Calculated properties

crystal & system & functional & remark & 0 K thermochemical threshold energy [eV] \\
\hline
dissociative ionization of gaseous Sc(SiH$_{3}$)Cl$_{2}$ by electron impact to give ScCl$_{2}$ + SiH$_{3}$⁺ + 2 e⁻ & - & r²SCAN-D4//ωB97X-D3(BJ) & not checked against measurements & 10.66 \\
gas-phase DEA channel SiF(OH)$_{3}$ + e⁻ → SiF(OH)$_{2}$⁻ + OH & - & PBE0-D3(BJ)//ωB97X-D3(BJ) & not checked against measurements & 4.12 \\
the gas-phase ion-pair formation e⁻ + ZrOF → ZrO⁺ + F⁻ + e⁻ & - & PBE0-D3(BJ)//ωB97X-D3(BJ) & not checked against measurements & 9.76 \\
the gas-phase dissociative electron attachment e⁻ + Rh(PF3) → Rh + PF3⁻ & - & r²SCAN-D4//ωB97X-D3(BJ) & not checked against measurements; a ground state's spin is unsure; an atom's spin-orbit lowering may be too small & 2.50 \\
Cl-loss channel forming TiCl$_{2}$(OAc)⁻ in DEA to gaseous TiCl$_{3}$(OAc) & - & ωB97M-V//ωB97X-D3(BJ) & not checked against measurements; far from the other functionals & 1.54 \\
the gas-phase dissociative ionization e⁻ + RuCl3(OH) → RuCl3⁺ + OH + 2 e⁻ & - & ωB97M-V//ωB97X-D3(BJ) & not checked against measurements & 12.29 \\
the gas-phase dissociative electron attachment e⁻ + HfF3(OH) → HfF2(OH)⁻ + F & - & CCSD(T)//ωB97X-D3(BJ) & not checked against measurements & 5.91 \\
gas-phase DEA channel CH$_{3}$CHF$_{2}$ + e⁻ → CHF$_{2}$⁻ + CH$_{3}$ & parent molecule: 1,1-difluoroethane & r²SCAN-D4//ωB97X-D3(BJ) & not checked against measurements & 3.29 \\